DFT results

formula; symmetry; case; method; remark; result; measured
MnB2; P6/mmm; no spin; r2SCAN meta-GGA; -; theoretical bandgap 0.00 eV; MnB2 (P6/mmm): band gap 0 eV (a metal, no gap)
tetragonal Zr3GeO8 (001) covered by tetragonal CaWO4 (001); -; -; r2SCAN+rVV10; -; "work of separation 2.28 J/m2; smallest cross-interface atomic separation 2.20 Å; interface dipole potential -0.153 eV"; -
InAs1−xPx (x = 0.3125)/InAs1−xPx (x = 0.5) heterojunction, pseudomorphic on InAs0.5P0.5(001); -; -; HSE06+SOC; -; "conduction band lineup (InAs0.5P0.5 measured from InAs0.6875P0.3125) 0.0863 eV; valence band lineup (InAs0.6875P0.3125 measured from InAs0.5P0.5) 0.116 eV; theoretical bandgap of InAs0.6875P0.3125 0.611 eV; theoretical bandgap of InAs0.5P0.5 0.814 eV"; -
InB3O6; Ibam; -; r2SCAN meta-GGA; -; compression modulus 162 GPa; -
rhombohedral BiAlO3 (11-20) covered by monoclinic Bi2Se3O10 (100); -; -; r2SCAN+rVV10; -; smallest cross-interface atomic separation 1.76 Å; -
orthorhombic Sr2Si (001)/cubic BaO (100) heterojunction; -; -; r2SCAN+rVV10 with HSE06 band edges; -; "valence band lineup (Sr2Si measured from BaO) 2.86 eV; conduction band lineup (Sr2Si measured from BaO) 0.429 eV"; -
F-43m TiNiSn(100) on I4/mmm Sr2ZnN2(001); -; -; r2SCAN+rVV10; -; "work of separation 1.30 J/m2; smallest cross-interface atomic separation 1.82 Å; interface dipole potential 2.52 eV"; -
cubic Al (111)/tetragonal CaO2 (001) stack; -; -; r2SCAN+rVV10 with HSE06 band edges; this method failed a lab check: a barrier's change between two metals on one substrate; "n-SBH 1.95 eV; p-SBH 3.16 eV"; -
Pnma LaAsTe(100) on R-3m RbErS2(0001), fit 2; -; -; r2SCAN+rVV10; -; "work of separation 1.40 J/m2; smallest cross-interface atomic separation 3.10 Å; interface dipole potential 2.95 eV"; -
hexagonal MnTe (10-10)/tetragonal ZrSiO4 (100) heterojunction; -; -; r2SCAN+rVV10 with HSE06 band edges; -; "valence band lineup (MnTe measured from ZrSiO4) 4.37 eV; conduction band lineup (MnTe measured from ZrSiO4) -1.05 eV"; -
nitrogen in copper at 800 K; -; -; r2SCAN meta-GGA; -; "Gibbs free energy of grain boundary segregation -0.580 eV; solute segregation energy at the strongest trapping site -0.872 eV; solute misfit volume 9.88 Å^3"; -
trigonal MgBe2N2 (0001) covered by cubic Nb3Sn (111); -; -; r2SCAN+rVV10; this method failed a lab check: work of separation; work of separation 1.64 J/m2; -